r2SCAN + SOC gives p-type carriers in 6H-cadmium diiodide (space group P3m1) a Seebeck coefficient at 900 K (doping 1e+18 per cm³) of 766 μV/K, a Seebeck coefficient at 900 K (doping 1e+19 per cm³) of 568 μV/K, a Seebeck coefficient at 900 K (doping 1e+20 per cm³) of 372 μV/K and a Seebeck coefficient at 900 K (doping 1e+21 per cm³) of 189 μV/K.

HSE06 + SOC gives electrons as charge carriers in 21H-carborundum a Seebeck coefficient at 900 K (doping 1e+18 per cm³) of -536 μV/K, a Seebeck coefficient at 900 K (doping 1e+19 per cm³) of -338 μV/K and a Seebeck coefficient at 900 K (doping 1e+20 per cm³) of -149 μV/K.

r2SCAN + SOC predicts that electrons as charge carriers in AuCuTeSe3 (space group P21/m) (remark: The undoped crystal's own electrons and holes change the coefficient by 10 μV/K or more up to 10¹⁹ per cm³ at 300 K, up to 10²⁰ at 600 K and up to 10²⁰ at 900 K, and the second set's often at heavier doping and lower temperature too. Those values hang on the gap, and on giving electrons and holes the same relaxation time. r2SCAN usually makes a gap too narrow. HSE06 gives these bands a gap of 0.37 eV) has a Seebeck coefficient at 900 K (doping 1e+21 per cm³) of -75 μV/K.

r2SCAN + SOC gives electrons as charge carriers in zinc monosulfide (space group P3m1) a Seebeck coefficient at 900 K (doping 1e+18 per cm³) of -429 μV/K, a Seebeck coefficient at 900 K (doping 1e+19 per cm³) of -237 μV/K and a Seebeck coefficient at 900 K (doping 1e+20 per cm³) of -90 μV/K.

HSE06 + SOC predicts that electrons as charge carriers in Mo2TeSe2S (space group P3m1) has a Seebeck coefficient at 900 K (doping 1e+21 per cm³) of -17 μV/K.

r2SCAN + SOC gives electrons as charge carriers in RhScSi2 (space group Pnma) (remark: The undoped crystal's own electrons and holes change the coefficient by 10 μV/K or more up to 10²¹ per cm³ at 300 K, up to 10²¹ at 600 K and up to 10²¹ at 900 K, and the second set's often at heavier doping and lower temperature too. Those values, of which some even have their sign reversed, hang on the overlap, and on giving electrons and holes the same relaxation time. HSE06 gives these bands no gap) a Seebeck coefficient at 900 K (doping 1e+19 per cm³) of 9 μV/K and a Seebeck coefficient at 900 K (doping 1e+20 per cm³) of 9 μV/K.

HSE06 + SOC gives p-type carriers in InScO3 (space group P63/mmc) a Seebeck coefficient at 900 K (doping 1e+18 per cm³) of 914 μV/K, a Seebeck coefficient at 900 K (doping 1e+19 per cm³) of 715 μV/K, a Seebeck coefficient at 900 K (doping 1e+20 per cm³) of 517 μV/K and a Seebeck coefficient at 900 K (doping 1e+21 per cm³) of 319 μV/K.

r2SCAN + SOC gives electrons as charge carriers in strontium hexagallate magnetoplumbite a Seebeck coefficient at 900 K (doping 1e+18 per cm³) of -475 μV/K, a Seebeck coefficient at 900 K (doping 1e+19 per cm³) of -280 μV/K and a Seebeck coefficient at 900 K (doping 1e+20 per cm³) of -110 μV/K.

r2SCAN + SOC gives p-type carriers in zirconium(II) iodide (space group Pmn21) (remark: The undoped crystal's own electrons and holes change the coefficient by 10 μV/K or more up to 10¹⁸ per cm³ at 300 K, up to 10²⁰ at 600 K and up to 10²⁰ at 900 K, and the second set's often at heavier doping and lower temperature too. Those values, of which some even have their sign reversed, hang on the gap, and on giving electrons and holes the same relaxation time. r2SCAN usually makes a gap too narrow. HSE06 gives these bands a gap of 0.65 eV) a Seebeck coefficient at 900 K (doping 1e+19 per cm³) of -13 μV/K.

r2SCAN + SOC predicts that holes in BaCaGe (space group Pnma) (remark: The undoped crystal's own electrons and holes change the coefficient by 10 μV/K or more up to 10¹⁹ per cm³ at 600 K and up to 10²⁰ at 900 K, and the second set's often at heavier doping and lower temperature too. Those values, of which some even have their sign reversed, hang on the gap, and on giving electrons and holes the same relaxation time. r2SCAN usually makes a gap too narrow. HSE06 gives these bands a gap of 0.68 eV) has a Seebeck coefficient at 900 K (doping 1e+19 per cm³) of 43 μV/K.

HSE06 + SOC gives p-type carriers in PtK2Te2 (space group Immm) a Seebeck coefficient at 900 K (doping 1e+18 per cm³) of 694 μV/K, a Seebeck coefficient at 900 K (doping 1e+19 per cm³) of 502 μV/K, a Seebeck coefficient at 900 K (doping 1e+20 per cm³) of 307 μV/K and a Seebeck coefficient at 900 K (doping 1e+21 per cm³) of 141 μV/K.

HSE06 + SOC predicts that electrons in LiLa2TaO6 (space group P21/c) has a Seebeck coefficient at 900 K (doping 1e+18 per cm³) of -753 μV/K, a Seebeck coefficient at 900 K (doping 1e+19 per cm³) of -555 μV/K, a Seebeck coefficient at 900 K (doping 1e+20 per cm³) of -358 μV/K and a Seebeck coefficient at 900 K (doping 1e+21 per cm³) of -169 μV/K.